* GeO₆Ru₂ in P-31m, at the lattice parameters of PbRu₂O₆: SevenNet-l3i5 (machine-learned potential) lowest optical-branch frequency at the BZ center (negative for an imaginary mode) -192.4 1/cm
* Au₂InY₃ in P4/mmm, (100) plane strained biaxially by +1%: MS-B86bl density of states N(E) averaged over approximately EF ± 0.2 eV 0.584 states/eV per atom, E_strained − E_unstrained 1.709 meV per atom, mean in-plane stress (negative in compression) 1.088 GPa
* AgY₃Zn₂ in P4/mmm: LDA V/N 21.2 Å3/atom
* AgGaSr₂ in Fm-3m: r²SCAN electron-phonon coupling constant λ 0.454, electron mean free path (EMFP) at 300 K 4.747 nm
* Mg₂O₃Zn in Immm, shear strain of +2.4% between the [010] and [100] directions: HSE06+BSE refractive index at λ = 589 nm from the Bethe–Salpeter equation 1.962
* FrNa₂O₄Ta in I-42m: HSE06 formation energy -2.25 eV atom⁻¹
* scandium(III) selenide in R-3: PET-OMat-S (machine-learned potential) lowest optical-branch frequency at the BZ center (negative for an imaginary mode) 92.00 1/cm, average κL at 300 K 3.262 W m⁻¹ K⁻¹, lattice thermal conductivity κ⊥ (normal to c) at 300 K 3.609 W m⁻¹ K⁻¹, c-axis κ_lat at 300 K 2.568 W m⁻¹ K⁻¹, mean phonon thermal conductivity κph at 300 K, excluding phonon-isotope scattering 3.296 W m⁻¹ K⁻¹
* AsCa₄ClSSe in I-4m2, uniaxial strain ∥ [100]: +0.5%: LDA V/N 23.8 Å3/atom
* ordered PbS₀.₇₅Te₀.₂₅ in R3m: GGA-PBEsol V/N 32.3 Å3/atom
* Hf₂SSe₂SnTe₃ in P1: rVV10 V/N 30.2 Å3/atom
* CaReF6 in R-3: HSEsol lowest optical-branch frequency at the BZ center (negative for an imaginary mode) 35.59 1/cm
* hydrogen in Pa-3, under 1 GPa: RS-DDH theoretical Eg (direct) 14.88 eV [experiment: H2 (solid, P63/mmc): optical gap = 10.9 eV (electronic excitation threshold at zero pressure)]
* BaAu2Sb2 in P21/m: HSE06 V/N 26.6 Å3/atom
* AlHf₂Pt₃ in R-3m: GGA-PBEsol formation energy -0.96 eV atom⁻¹
* Bi₂CuO₆Ru in R3, under 6 GPa: r²SCAN (remark: not the ground state; doubtful) lowest optical-branch frequency at the BZ center (negative for an imaginary mode) 96.27 1/cm
* As₂SSc₃ in P-3m1, (0001) plane strained biaxially by +1.2%: r²SCAN εzz (z normal to the (0001) plane) -0.859 %
* Ba2CdWO6 in I4/m: SevenNet-l3i5 (machine-learned potential) V/N 15.3 Å3/atom
* Pb₅Pt₆Sn in R32, (0001) plane strained biaxially by -1.5%: r²SCAN V/N 21.5 Å3/atom
* CrTa₂V₃ in R-3m: r²SCAN V/N 14.6 Å3/atom
* HfSiTa in Ima2: GGA-PBEsol lowest optical-branch frequency at the BZ center (negative for an imaginary mode) 109.8 1/cm
* Na2TiTeO6 in R3: HSE06 (remark: without LO-TO splitting) highest-frequency Γ mode without LO–TO splitting 722 1/cm
* Ag₂AuIn in Pmmm: OFR2 density of states N(E) averaged over approximately EF ± 0.2 eV 0.281 states/eV per atom, mean carrier speed at the Fermi energy 12.35 10⁵ m/s
* InPd₂Sn in P4/mmm: HSE06 (remark: doubtful) mean carrier speed at the Fermi energy 9.964 10⁵ m/s
* AlIn₂N₃ in P3m1: r²SCAN V/N 13.8 Å3/atom